tetragonal GaCd2NaO4 [No. 121]; DFT (r2SCAN) (remark: doubtful: two programs disagree under PBEsol); lattice constant c: 8.542 Å
monoclinic Pt6Co2FeHf3 [No. 12]; rev-vdW-DF2; computed band gap: 0.00 eV